compound; case; theory; remark; result
amorphous SiCN:H dielectric whose H atomic fraction is 39% (represented by Si36N22C28H54); one HCl molecule, at rest in the lowest-energy site of one cell, centered 2.7 Å from the nearest atom of the pristine glass, shortest contact H–N 1.66 Å; r2SCAN+rVV10; "the glass is a bond-switching model; for the intact gas, which may also react with the glass"; "total Bader charge of the molecule -0.09 e; separation of the bonded atoms in the molecule 1.371 angstrom; max. glass-atom displacement 0.09 angstrom; glass deformation energy E_def 0.06 eV"
organosilicate glass (SiCOH) with CH2 as a quarter of its bridges (modelled as Si32C16O48H32); one HF molecule, at one cell's bottleneck, in a ring of 9 Si, 1 C and 8 O atoms, centred 2.17 Å from the nearest atom of the undisturbed glass, closest contact H to O 1.57 Å, at the transition state; r2SCAN+rVV10; the glass is a bond-switching model; "total Bader charge of the molecule -0.06 e; separation of the bonded atoms in the molecule 0.959 angstrom; max. glass-atom displacement 0.44 angstrom; glass deformation energy E_def 0.22 eV"
a-SiO2 after densification; one NO molecule, at rest in the lowest-energy site of one cell, centered 2.96 Å from the nearest atom of the pristine glass, shortest contact N–O 2.88 Å; r2SCAN+rVV10; "the glass is a bond-switching model; the search can miss sites where the gas takes an electron or reacts"; "total Bader charge of the molecule -0.02 e; fraction of the free-molecule spin retained on the molecule 0.99; separation of the bonded atoms in the molecule 1.163 angstrom; max. glass-atom displacement 0.04 angstrom; glass deformation energy E_def 0.01 eV"
ZrO2 (amorphous); one H2O molecule, at rest in the lowest-energy site of one cell, centered 2.34 Å from the nearest atom of the pristine glass, shortest contact H–O 1.57 Å; r2SCAN+rVV10; "a learned potential made the glass; for the intact gas, which may also react with the glass"; "total Bader charge of the molecule -0.01 e; length of the molecule's longest bond 1.024 angstrom; max. glass-atom displacement 0.22 angstrom; glass deformation energy E_def 0.44 eV"
hydrogenated amorphous SiC with 42 atomic percent hydrogen (simulated as Si40C44H60); one NH3 molecule, most stable site in a single supercell, center 2.15 Å from the nearest unperturbed host atom, shortest guest–host distance d(H–H) = 1.98 Å, static; r2SCAN+rVV10; the glass is a bond-switching model; "total Bader charge of the molecule 0.00 e; length of the molecule's longest bond 1.019 angstrom; max. glass-atom displacement 0.20 angstrom; glass deformation energy E_def 0.09 eV"
organosilicate glass (SiCOH) with one methyl group to each Si (modelled as Si22C22O33H66); one N2 molecule, at one cell's lowest site, centred 2.16 Å from the nearest atom of the undisturbed glass, closest contact N to H 2.58 Å, at rest; r2SCAN+rVV10; the glass is a bond-switching model; "total Bader charge of the molecule -0.01 e; separation of the bonded atoms in the molecule 1.112 angstrom; max. glass-atom displacement 0.72 angstrom; glass deformation energy E_def 0.06 eV"
phosphosilicate glass with one P to eight Si (modelled as Si32P4O74); one NO molecule, at one cell's lowest site, centred 3.29 Å from the nearest atom of the undisturbed glass, closest contact O to O 3.08 Å, at rest; r2SCAN+rVV10; "the glass is a bond-switching model; the search can miss sites where the gas takes an electron or reacts"; "total Bader charge of the molecule 0.00 e; fraction of the free-molecule spin retained on the molecule 0.99; separation of the bonded atoms in the molecule 1.165 angstrom; max. glass-atom displacement 0.04 angstrom; glass deformation energy E_def 0.00 eV"
amorphous SiCN:H dielectric whose H atomic fraction is 21% (represented by Si46N32C26H28); one HCl molecule, most stable site in a single supercell, center 2.33 Å from the nearest unperturbed host atom, shortest guest–host distance d(H–H) = 1.31 Å, static; r2SCAN+rVV10; "the glass is a bond-switching model; for the intact gas, which may also react with the glass"; "total Bader charge of the molecule -0.07 e; separation of the bonded atoms in the molecule 1.329 angstrom; max. glass-atom displacement 0.19 angstrom; glass deformation energy E_def 0.10 eV"
hydrogen-free a-SiOC containing 9 at.% carbon (Si42C10O64 cell); one H2 molecule, at one cell's lowest site, centred 3 Å from the nearest atom of the undisturbed glass, closest contacts H to O 2.71 Å and H to O 2.80 Å, at rest; r2SCAN+rVV10; the glass is a bond-switching model; "total Bader charge of the molecule 0.01 e; separation of the bonded atoms in the molecule 0.746 angstrom; max. glass-atom displacement 0.02 angstrom; glass deformation energy E_def 0.00 eV"
organosilicate glass (SiCOH) with one methyl group to three Si (modelled as Si30C10O55H30); one CO molecule, at one cell's lowest site, centred 3.03 Å from the nearest atom of the undisturbed glass, closest contact C to H 2.91 Å, at rest; r2SCAN+rVV10; the glass is a bond-switching model; "total Bader charge of the molecule 0.00 e; separation of the bonded atoms in the molecule 1.136 angstrom; max. glass-atom displacement 0.13 angstrom; glass deformation energy E_def 0.00 eV"
amorphous Si36O75H6 cell representing SiO2 with one OH per six silicon atoms; one CO2 molecule, at rest in the lowest-energy site of one cell, centered 2.85 Å from the nearest atom of the pristine glass, shortest contact O–H 1.96 Å; r2SCAN+rVV10; the glass is a bond-switching model; "total Bader charge of the molecule -0.01 e; length of the molecule's longest bond 1.169 angstrom; max. glass-atom displacement 0.80 angstrom; glass deformation energy E_def 0.06 eV"
amorphous carbon-doped silicon oxide (SiCOH) with a methyl/Si molar ratio of two thirds (represented by Si27C18O45H54); one triplet O2 molecule, at rest in the lowest-energy site of one cell, centered 2.62 Å from the nearest atom of the pristine glass, shortest contact O–H 2.61 Å; r2SCAN+rVV10; "the glass is a bond-switching model; the search can miss sites where the gas takes an electron or reacts"; "total Bader charge of the molecule -0.03 e; fraction of the free-molecule spin retained on the molecule 0.99; separation of the bonded atoms in the molecule 1.225 angstrom; max. glass-atom displacement 0.39 angstrom; glass deformation energy E_def 0.01 eV"
a-Si:H (10% H, H12Si108 cell); one H2O molecule, at rest in the lowest-energy site of one cell, centered 2.81 Å from the nearest atom of the pristine glass, shortest contact H–Si 2.52 Å; r2SCAN+rVV10; "a learned potential made the glass; for the intact gas, which may also react with the glass"; "total Bader charge of the molecule -0.07 e; length of the molecule's longest bond 0.975 angstrom; max. glass-atom displacement 0.11 angstrom; glass deformation energy E_def 0.04 eV"
amorphous sp²-bonded BN; one H2 molecule, at one cell's lowest site, centred 3.05 Å from the nearest atom of the undisturbed glass, closest contact H to B 2.97 Å, at rest; r2SCAN+rVV10; "the glass is a bond-switching model; for the intact gas, which may also react with the glass"; "total Bader charge of the molecule -0.01 e; separation of the bonded atoms in the molecule 0.748 angstrom; max. glass-atom displacement 0.02 angstrom; glass deformation energy E_def 0.00 eV"
non-crystalline SiBCN with 8 atom % H (represented by Si28B24N54C8H10); one CO molecule, at one cell's bottleneck, in a ring of 4 Si, 4 B, 2 C and 6 N atoms, centred 1.84 Å from the nearest atom of the undisturbed glass, closest contact O to H 1.88 Å, at the transition state; r2SCAN+rVV10; "the glass is a bond-switching model; for the intact gas, which may also react with the glass"; "total Bader charge of the molecule -0.17 e; separation of the bonded atoms in the molecule 1.152 angstrom; max. glass-atom displacement 0.46 angstrom; glass deformation energy E_def 0.31 eV"
amorphous Si4O5N2; one HF molecule, at one cell's bottleneck, in a ring of 6 Si, 3 N and 3 O atoms, centred 2.16 Å from the nearest atom of the undisturbed glass, closest contact H to N 1.48 Å, at the transition state; r2SCAN+rVV10; "a learned potential made the glass; for the intact gas, which may also react with the glass"; "total Bader charge of the molecule -0.10 e; separation of the bonded atoms in the molecule 0.992 angstrom; max. glass-atom displacement 0.41 angstrom; glass deformation energy E_def 0.44 eV"
hydrogenated amorphous silicon nitride (SiN:H) with 20% H (modelled as Si44N62H26); one NO molecule, at one cell's bottleneck, in a ring of 9 Si and 9 N atoms, centred 1.69 Å from the nearest atom of the undisturbed glass, closest contact O to H 1.93 Å, at the transition state; r2SCAN+rVV10; "the glass is a bond-switching model; the search can miss sites where the gas takes an electron or reacts; for the intact gas, which may also react with the glass"; "total Bader charge of the molecule -0.20 e; fraction of the free-molecule spin retained on the molecule 0.96; separation of the bonded atoms in the molecule 1.183 angstrom; max. glass-atom displacement 1.58 angstrom; glass deformation energy E_def 0.32 eV"
BPSG oxide with atomic ratios B/Si = 3/14 and P/Si = 2/14 (simulation cell Si28B6P4O75); one H2 molecule, transition state at the bottleneck of one simulation cell, in a ring of 5 Si, 3 B, 2 P and 10 O atoms, centered 1.93 Å from the nearest atom of the unperturbed glass, shortest contact H–O 2.23 Å; r2SCAN+rVV10; the glass is a bond-switching model; "total Bader charge of the molecule 0.00 e; separation of the bonded atoms in the molecule 0.744 angstrom; max. glass-atom displacement 0.46 angstrom; glass deformation energy E_def 0.19 eV"
SiOₓ glass (x = 1.75, simulated as Si40O70); one H2O molecule, at rest in the lowest-energy site of one cell, centered 2.5 Å from the nearest atom of the pristine glass, shortest contact H–O 1.88 Å; r2SCAN+rVV10; the glass is a bond-switching model; "total Bader charge of the molecule 0.00 e; length of the molecule's longest bond 0.972 angstrom; max. glass-atom displacement 0.25 angstrom; glass deformation energy E_def 0.09 eV"
TiSi2O6 (amorphous); one H2 molecule, at rest in the lowest-energy site of one cell, centered 3.09 Å from the nearest atom of the pristine glass, shortest contact H–O 2.90 Å; r2SCAN+rVV10; a learned potential made the glass; "total Bader charge of the molecule 0.00 e; separation of the bonded atoms in the molecule 0.747 angstrom; max. glass-atom displacement 0.02 angstrom; glass deformation energy E_def 0.00 eV"
amorphous Si2N2O; one H2 molecule, at one cell's lowest site, centred 2.7 Å from the nearest atom of the undisturbed glass, closest contact H to N 2.36 Å, at rest; r2SCAN+rVV10; a learned potential made the glass; "total Bader charge of the molecule -0.02 e; separation of the bonded atoms in the molecule 0.747 angstrom; max. glass-atom displacement 0.05 angstrom; glass deformation energy E_def 0.01 eV"